Relaxed structures from a DFT study of a 6-layer stack of WS2 in AbA BcB CaC BcB CaC AbA stacking; sites lettered from the bottom, anions in capitals

They can include metastable forms, forms that only their symmetry keeps from distorting, and reference structures, such as a clean host or a free molecule. Many lattices were held, and may come from another functional.

A free-standing sheet (12 S and 6 W atoms), relaxed in r2SCAN+rVV10:
18
Lattice="2.7482 -1.5867 0 2.7482 1.5867 0 0 0 49" pbc="T T F"
S 0 0 7.302
W 1.832 0 8.867
S 0 0 10.432
S 1.832 0 13.563
W 3.664 0 15.127
S 1.832 0 16.692
S 3.664 0 19.812
W 0 0 21.376
S 3.664 0 22.941
S 1.832 0 26.059
W 3.664 0 27.624
S 1.832 0 29.188
S 3.664 0 32.308
W 0 0 33.872
S 3.664 0 35.437
S 0 0 38.568
W 1.832 0 40.133
S 0 0 41.698

A free-standing sheet (12 S and 6 W atoms), relaxed in rev-vdW-DF2:
18
Lattice="2.7455 -1.5851 0 2.7455 1.5851 0 0 0 49" pbc="T T F"
S 0 0 7.397
W 1.83 0 8.976
S 0 0 10.555
S 1.83 0 13.607
W 3.661 0 15.186
S 1.83 0 16.766
S 3.661 0 19.816
W 0 0 21.395
S 3.661 0 22.974
S 1.83 0 26.025
W 3.661 0 27.605
S 1.83 0 29.184
S 3.661 0 32.235
W 0 0 33.814
S 3.661 0 35.394
S 0 0 38.445
W 1.83 0 40.024
S 0 0 41.603

A free-standing sheet (12 S and 6 W atoms), relaxed in optB86b-vdW:
18
Lattice="2.7439 -1.5842 0 2.7439 1.5842 0 0 0 49" pbc="T T F"
S 0 0 7.356
W 1.829 0 8.935
S 0 0 10.515
S 1.829 0 13.582
W 3.659 0 15.162
S 1.829 0 16.742
S 3.659 0 19.807
W 0 0 21.387
S 3.659 0 22.967
S 1.829 0 26.032
W 3.659 0 27.612
S 1.829 0 29.193
S 3.659 0 32.258
W 0 0 33.838
S 3.659 0 35.418
S 0 0 38.486
W 1.829 0 40.065
S 0 0 41.644

A free-standing sheet (12 S and 6 W atoms), relaxed in LDA:
18
Lattice="2.7114 -1.5654 0 2.7114 1.5654 0 0 0 49" pbc="T T F"
S 0 0 7.758
W 1.808 0 9.323
S 0 0 10.889
S 1.808 0 13.823
W 3.615 0 15.388
S 1.808 0 16.955
S 3.615 0 19.895
W 0 0 21.461
S 3.615 0 23.027
S 1.808 0 25.971
W 3.615 0 27.537
S 1.808 0 29.104
S 3.615 0 32.046
W 0 0 33.611
S 3.615 0 35.178
S 0 0 38.112
W 1.808 0 39.678
S 0 0 41.243
